Calculated properties

formula & system & method & remark & pre-reaction adsorption energy, negative for a bound state [eV] & reaction energy referenced to the separated reactants [eV] \\
\hline
mono-F-terminated Si(100)-(2×1) (one F bonded to each dimer atom) & etch step (*Si)2(*SiF)SiF + HF(g) → (*Si)(*SiF)SiF2 + *SiH (HF breaking the Si-Si back bond), simulation cell with a 1.18 nm² cross-section parallel to the surface & RPBE//r2SCAN+rVV10 & not checked against measurements & -0.01 & -0.23 \\